Crystal, Symmetry, System, experiment, Theory, Remark, Result
B6AsP3Sb2, P1, -, -, DFT-PBEsol, -, E_f 0.0 eV per atom
Ga5P3Sb2, "R3m, #160", -, -, PET-OMat-S (machine-learned potential), without LO-TO splitting, maximum zone-center phonon frequency (no LO-TO splitting) 347 1/cm
SnGe, P3m1, at 4.5 GPa, -, DFT (LDA), without LO-TO splitting, maximum zone-center phonon frequency (no LO-TO splitting) 258 1/cm
Ga8PAs5Sb2, "R3m, #160", -, -, DFT-r2SCAN, -, density 5.239 g/cm3; mean distance to the closest neighbouring atom 2.459 Å; cell parameter a 4.073 Å; mean distance between the gallium site and the 4 closest atoms 2.496 Å
CuIn4AlTe8, P-42m, -, -, DFT-r2SCAN, -, E_f -0.4 eV per atom
Nb4C2SeSTe2, "Cm, #8", +1.5% biaxial strain in the (100) plane, -, r²SCAN+D3(BJ), -, volume per atom 18 Å^3/atom
BaCaAu2Ag2, P-3m1, -, -, PET-OMAD-S (machine-learned potential), -, c44 15.81 GPa; polycrystalline Poisson's ratio ν (Hill average) 0.342; polycrystalline longitudinal elastic wave velocity vl 2.943 km/s; vt (polycrystal) 1.444 km/s; elastic Debye temperature θD 165.7 K
PtSrTeO6, "P312, #149", -1.5% biaxial strain in the (0001) plane, -, DFT-r2SCAN, -, lowest zone-center optical phonon frequency (negative if imaginary) 125.7 1/cm; one-third of the trace of the high-frequency dielectric tensor 3.986; mean long-wavelength refractive index 1.996; refractive index difference ne − no -0.360
CuPd3Ca2, "R-3m, #166", on the lattice of Ca2Pd3Ag, -, r²SCAN+SOC, -, DOS within ~0.2 eV of EF 0.398 states/eV per atom
SnCu4GeS6, "Cm, #8", "+3% biaxial strain in the (100) plane, other dimensions held", -, DFT (LDA), -, theoretical bandgap energy 0.0 eV
Cr2Pt, Fd-3m, -, -, PET-OMat-S (machine-learned potential), -, E_f -0.1 eV per atom
In5IrLa, "P4/mmm, #123", -, -, DFT-PBEsol, -, E_f -0.4 eV per atom
Ru3Ir5, "P4/mmm, #123", -, -, r²SCAN+rVV10, -, volume per atom 14 Å^3/atom
GeSi2N4, Fd-3m, at 2.5 GPa, -, mBEEF, -, volume per atom 9 Å^3/atom
Ga5InB2Sb8, "R3m, #160", -2% uniaxial strain along [11-20], -, DFT-r2SCAN, -, lowest zone-center optical phonon frequency (negative if imaginary) 24.47 1/cm
MoCo, Pmma, -, -, DFT-r2SCAN, -, DOS within ~0.2 eV of EF 0.864 states/eV per atom; Fermi velocity averaged over the Fermi surface 4.049 10⁵ m/s
In2Ba, "P6_3/mmc, #194", -, -, DFT-HSE06, -, E_f -0.6 eV per atom
AlFeGe, "P4/nmm, #129", +4.5% shear strain between [110] and [001], -, DFT-PBEsol, -, lowest zone-center optical phonon frequency (negative if imaginary) 151.7 1/cm
SnGeSTe, "Pm, #6", +1% biaxial strain in the (100) plane, -, optB86b-vdW, -, energy difference ΔE with respect to the unstrained lattice 1.110 meV per atom; average in-plane stress (tensile positive) 0.644 GPa
"lead(II,IV) oxide", "Pbam, #55", -1.5% biaxial strain in the (100) plane, "unstrained Pb3O4 (minium): refractive index 2.42 (at 589 nm, single listed value)", DFT-r2SCAN, -, lowest zone-center optical phonon frequency (negative if imaginary) 31.46 1/cm; one-third of the trace of the high-frequency dielectric tensor 5.947; mean long-wavelength refractive index 2.439
Ti6Ga2C, P-62m, -, -, HSE12s, -, theoretical bandgap energy 0.0 eV
SnCuPTe, "R3m, #160", -, -, MS-PBEl, -, volume per atom 26 Å^3/atom
SnCuPdPt, "I-4m2, #119", -, -, MACE-MPA-0 (machine-learned potential), -, volume per atom 16 Å^3/atom
MoGaO4F, "P4/nmm, #129", at 8 GPa, -, HSE12s, -, lowest zone-center optical phonon frequency (negative if imaginary) -118.7 1/cm
MgPb2SnS4, C2/m, -, -, DFT-PBEsol, -, lowest zone-center optical phonon frequency (negative if imaginary) 51.49 1/cm
Cu2Ni3Y, "P6/mmm, #191", -0.75% biaxial strain in the (0001) plane, -, WC, -, DOS within ~0.2 eV of EF 0.674 states/eV per atom; energy difference ΔE with respect to the unstrained lattice 1.752 meV per atom; average in-plane stress (tensile positive) -2.249 GPa
ScGa4YN6, "P3m1, #156", on the lattice of YGa4AlN6, -, DFT-HSE06, -, theoretical bandgap energy 3.4 eV
ZnMg4O5, "I4/m, #87", +1.5% biaxial strain in the (100) plane, -, rigid-ion Morse (force field), -, volume per atom 10 Å^3/atom
AlB5N6, P3m1, +1.5% biaxial strain in the (0001) plane, -, PET-OMAD-S (machine-learned potential), -, volume per atom 7 Å^3/atom
Al2RuTi, "Fm-3m, #225", -, -, r²SCAN+D3(BJ)-ATM, -, E_f -0.5 eV per atom
Bi2Ba4O, "I4mm, #107", -, -, HSE12, -, theoretical bandgap energy 1.3 eV
GaKTe2, "I4/mcm, #140", -, -, PET-OMAD-S (machine-learned potential), -, bulk elastic modulus 21 GPa